{"formula": "MoSn₃S₈", "sg": "R-3m", "case": "(11-20) biaxial strain, ε = -3.6%", "xc": "RPBE", "remark": "doubtful: the run may have ended in a false, metastable or unconverged electronic or spin state", "DOS near E_F (about ±0.4 eV) [states/eV per atom]": 0.466, "max. atomic spin moment m_s [Bohr magnetons]": 0.000}
{"formula": "Zn4SeSTe2", "sg": "P2/m", "xc": "PBEsol", "VRH shear modulus G [GPa]": 32.66, "modulus of elasticity (Hill average) [GPa]": 85.55, "VRH Poisson's ratio": 0.310, "polycrystalline longitudinal sound velocity [km s⁻¹]": 4.241, "transverse wave speed c_T in a polycrystalline solid [km s⁻¹]": 2.227, "Θ_D (elastic) [K]": 274.1}